Computed values

compound; space group; functional; inversion energy by G0W0 with spin-orbit coupling (negative if inverted) [eV]; calculated gap at the same point by G0W0 without spin-orbit coupling [eV]
RbNa2Bi; Fm-3m; G₀W₀@HSE06, with HSE06's spin-orbit coupling; 0.31; 0.92